According to r2SCAN, CaAlSi in C2/m has a formation enthalpy of -0.4 eV/atom.

According to r2SCAN, Fe₂NiBe₃ in R3̄m, no. 166 has a formation enthalpy of -0.2 eV/atom.

According to HSE06, Be₂HBO₃F₂ in P2, no. 3 has a formation enthalpy of -2.6 eV/atom.

At the r2SCAN level, Mn₅As₃ in P6₃/mcm, no. 193 shows a formation enthalpy of -0.3 eV/atom.